fluorine-passivated Si(100)-2×1 surface with one fluorine atom on each dimer atom, etch step F2(g) → F (on a further Si) + F (on the site's neighbour Si and the site's own Sn), with the surface's Si-Sn (the named bond) parted (the first reaction of F2 near the Sn-Si back bond of (*Si)2SnF2; once the site has reacted with 1 F2; Sn in place of the reacting Si atom), in-plane cell area of 1.18 nm²; transition-state theory on rev-vdW-DF2//r2SCAN+rVV10 (remark: r2SCAN+rVV10 missed its lab check on barriers; another bond may react more easily; the saddle may be that of another motion); log₁₀[r(1 Torr, 25 °C)/s⁻¹] for reaction from the gas phase (r per free site): 4.2; log₁₀[r(1 Torr, 250 °C)/s⁻¹] for reaction from the gas phase (r per free site): 3.9; log₁₀[r(1 Torr, 600 °C)/s⁻¹] for reaction from the gas phase (r per free site): 3.9